First-principles data

[DFT-r2SCAN] Si5As2 (C2/m), (20-1) surface: E_surf = 0.7 J m-2
[DFT-r2SCAN] Bi8Zr3Ti5O28(1 1 2) surface (P1): E_surf = 0.9 J m-2
[DFT-r2SCAN] Nd3ON2 (P-3m1), (01-13) surface (remark: may be polar): E_surf = 0.9 J m-2
[DFT-r2SCAN] HgAl2SiAs4(1 0 2) surface (I-42m): E_surf = 0.7 J m-2
[r2SCAN+rVV10] nitrosyl tetrafluoroborate(1 0 2) surface (P2_12_12_1): E_surf = 0.3 J m-2
[DFT-r2SCAN] BeCdAs4(0 1 0) surface (F222) (remark: may be polar): E_surf = 0.7 J m-2
[DFT-r2SCAN] MgZn2O3(1 0 0) surface (Imm2): E_surf = 1.3 J m-2
[DFT-r2SCAN] calcium hydride(1 0 0) surface (P4_2/mnm): E_surf = 0.6 J m-2
[r2SCAN+rVV10] lead metaniobate(1 2 0) surface (Amm2): E_surf = 1.1 J m-2
[r2SCAN+rVV10] KCd4P3(0001) surface (R-3m): E_surf = 0.6 J m-2
[DFT-r2SCAN] Li5TaO5 (C2/m), (001) surface: E_surf = 0.8 J m-2
[r2SCAN+rVV10] Ag2Sn(11-22) surface (P-3m1): E_surf = 0.8 J m-2